DFT results

The H interstitial (H_i) in rhombohedral Bi2Se3 (#166) was studied in DD-RSH-CAM, where its d_min(H–Se), q = +1 equals 1.49 Å.